reaction Mo(C6H6)2* + O* → Mo(C6H6)* + cyclo[CH(O)CHCHCHCHCH]* on Mo(321); optB88-vdW//rev-vdW-DF2 (remark: the same calculation in rev-vdW-DF2 missed its lab check; a much lower path may exist; only an estimate, as no saddle converged); activation energy relative to the separately adsorbed reactants 1.99 eV
reaction Ru(tmm)* + O* → Ru* + CH2C(CH2)CH2O* on Ru(10-15), tmm: trimethylenemethane; RPBE//rev-vdW-DF2 (remark: only an estimate, as no saddle converged); activation energy relative to the separately adsorbed reactants 2.48 eV